First-principles data

C vacancy near the interface of SiO2 on 4H-SiC(11-20), at a depth of 2.2 Å in the 4H-SiC from interface 2, site bound to 4 Si
functional: HISS
remark: one site in one model; one charge is only metastable; the defect moves or rebonds away from this site; a charge may be bound only by the small cell; the same calculation in HSE06 missed its lab check
(0/-1) charge transition level above the VBM of 4H-SiC: 4.03 eV